## (2-1-13)-oriented SnMgBi2O6 surface (R3)
DFT (r2SCAN) results
surface energy σ: 0.94 J m⁻²

## La3ZnRhS7 (P63), (10-11) surface
DFT (r2SCAN) results
remark: may be polar
surface energy σ: 0.75 J m⁻²